DFT results

| crystal | symmetry | system | method | remark | result | experiment |
|---|---|---|---|---|---|---|
| rutile TiO2 | P4_2/mnm, no. 136 | substitutional Ir on the Ti site, 1 in every 8 substituted | vdW-DF-cx | doubtful: the moment doesn't fit the electron count, so bands are partly filled on this k-mesh | calculated widest gap near the Fermi level 0.497 eV; calculated gap between filled and empty levels 0.000 eV | undoped TiO2 (rutile, P42/mnm): band gap = 3.1 eV |
| WTi3O8 | Immm | neutral O vacancy (site 1 of 3), 36-atom cell | DFT (LDA) | - | density of states within about 0.4 eV of the Fermi level 0.577 states/eV per atom; spin polarisation near the Fermi level 1.63 %; net spin moment of the cell 0.688 μB; largest spin moment on one atom 0.128 μB | - |
| LuCuO2 | P6_3/mmc, no. 194 | substitutional Hf on the Lu site, 1 in every 8 substituted | MACE-MPA-0 (machine-learned potential) | - | substitution energy 0.07 eV | - |
| W6PdIr | Pm-3, no. 200 | - | PET-OMat-S (machine-learned potential) | - | shear modulus (Hill average) 85.74 GPa; Young's modulus (Hill average) 233.2 GPa; highest zone-centre vibration of the computed cell 241.9 cm⁻¹; energy of mixing from W3Ir and W3Pd in the Pm-3n structure 4.395 meV/atom; Poisson's ratio (Hill average) 0.360; longitudinal speed of sound in a polycrystal 4.621 km/s | - |